First-principles data

With GGA-PBEsol, we obtain for a (11-20)-oriented surface of SrMg2P2 (P-3m1) (10.7 Å thin film) an ionisation energy of 4.32 eV.

Calculations on a 2D sheet of InSb3STe5 (Cm) (3-layer-thick film) with r²SCAN+D3(BJ) (remark: doubtful) yield an ionisation energy of 5.20 eV.

Calculations on a (110)-oriented surface of Ba4Bi2S (C2/m) (8.9 Å thin film) with r²SCAN yield an ionisation energy of 2.92 eV.

With DFT-LDA, we obtain for a (001)-oriented surface of LiCaSb (Pnma) (4.1 Å thin film) an ionisation energy of 3.50 eV.

Calculations on a (010)-oriented surface of Ca2HfPbO6 (P2_1/c) (5.8 Å thin film) with HSE yield an ionisation energy of 6.46 eV.

With sX-LDA, we obtain for a (110)-oriented surface of ordered In0.5Al0.5Bi (I-42d) (7.0 Å thin film) an ionisation energy of 4.60 eV.

Calculations on a 2D sheet of Ti2TeSe6 with r²SCAN yield an ionisation energy of 5.60 eV.

Calculations on a (001)-oriented surface of Mg2BN2Br (C2/c) (12.2 Å thin film) with HSE yield an ionisation energy of 6.63 eV.

Calculations on a (001)-oriented surface of AgNiO2 (C2/c) (5.0 Å thin film) with r²SCAN yield an ionisation energy of 5.37 eV.

Calculations on a sheet of Lu2CCl2 (R-3m) (1 layer) with r²SCAN+D3(BJ) yield an ionisation energy of 5.83 eV.

Calculations on a (11-20)-oriented film of KCuTe (thickness t ≈ 11 Å (ordered-cell indices)) with HISS yield an ionisation energy of 4.71 eV.

Calculations on a (100)-oriented surface of orthorhombic perovskite NaFeF3 (8.5 Å thin film) with HISS (remark: doubtful: this k-mesh is coarse for a metal) yield an ionisation energy of 6.40 eV.

With r²SCAN+D3(BJ), we obtain for a (010)-oriented surface of NbVO5 (P2_1/m) (7.4 Å thin film) an ionisation energy of 7.13 eV.

With vdW-DF-C09, we obtain for the (001) surface of Cs2VF4 (I4/mmm) (21.9 Å film) (remark: not the ground state) an ionisation energy of 0.42 eV.

With r²SCAN, we obtain for a (001)-oriented surface of Na4UO5 (I4/m) (9.2 Å thin film) an ionisation energy of 4.27 eV.

With rVV10, we obtain for a 2D sheet of Ga2Te5 (Cmc2_1) (1-layer) an ionisation energy of 5.06 eV.

Calculations on the (11-20) surface of In3GaAs4 (P3m1) (10.5 Å film) with PBEsol+D3(BJ) yield an ionisation energy of 5.03 eV.

Calculations on the (010) surface of RuSbAs (P21/c) (12.8 Å film) with r²SCAN yield an ionisation energy of 5.02 eV.

With r²SCAN, we obtain for a (110)-oriented surface of YSc2InN4 (Imma) (9.2 Å thin film) an ionisation energy of 3.86 eV.

Calculations on a 2D sheet of CeH2P2O6 (P-3m1) (1-layer) with HISS yield an ionisation energy of 8.51 eV.

Calculations on a (010)-oriented surface of Ga3BNAs3 (Cm) (3.7 Å thin film) with r²SCAN yield an ionisation energy of 5.54 eV.

Calculations on a (100)-oriented surface of NaMg2AlS4 (I-42m) (6.0 Å thin film) with r²SCAN yield an ionisation energy of 5.97 eV.

With HSE, we obtain for a (010)-oriented surface of LiSrAs (Pnma) (6.7 Å thin film) an ionisation energy of 3.57 eV.

Calculations on a (100)-oriented surface of RbKMgH4 (I4mm) (8.1 Å thin film) with HSE yield an ionisation energy of 4.04 eV.

Calculations on a 2D sheet of HfZr2S6 (R-3) (1-layer) with DFT-LDA yield an ionisation energy of 6.58 eV.

Calculations on a 2D sheet of PbAt2 (R-3m) (2-layer-thick film) with GGA-PBEsol yield an ionisation energy of 5.78 eV.

With DFT-LDA, we obtain for a (100)-oriented surface of CdHgSSe (Pmn2_1) (8.5 Å thin film) an ionisation energy of 5.95 eV.

With rev-vdW-DF2, we obtain for a sheet of α-MgCl2 (R-3m) (1 layer) an ionisation energy of 8.40 eV.

With DFT-LDA, we obtain for a sheet of ScSeCl (Pmmn) (2 layers) an ionisation energy of 6.07 eV.

With HLE17, we obtain for a 2D sheet of Cu2CrSe4 (I-42m) (2-layer-thick film) an ionisation energy of 6.53 eV.

Calculations on a (11-20)-oriented surface of Cd2In2O5 (R3m) (3.5 Å thin film) with vdW-DF2 yield an ionisation energy of 6.18 eV.

Calculations on the (001) surface of Ba4SiCl4 (C2/m) (9.7 Å film) with r²SCAN yield an ionisation energy of 2.72 eV.